1. ScAlAs$_2$ (P$\bar{4}$m2): PBE harmonic average of the effective mass of holes over crystal directions 0.892 m_0
2. Sc$_2$InN$_3$ (I4/mmm): LDA (remark: doubtful) harmonic average of the effective mass of holes over crystal directions 0.484 m_0
3. 2H-aluminum nitride, external pressure of 4.5 GPa: PBE+D3(BJ) harmonic average of the effective mass of holes over crystal directions 0.678 m_0
4. Al$_3$P$_2$Sb (I$\bar{4}$m2), with the lattice vectors of Ga$_3$P$_2$Sb: PBE (remark: doubtful) harmonic average of the effective mass of holes over crystal directions 0.263 m_0